DFT results

crystal; system; functional; remark; segregation energy at the most stable site, relative to a substitutional site in bulk Al₃Sc (negative = favorable segregation) [eV]
Al_Sc substitutional defect in the Σ11(113)[11̄0] STGB of AuCu3-type Al₃Sc; one antisite atom per 1.11 nm²; r2SCAN meta-GGA; not checked against measurements; -1.01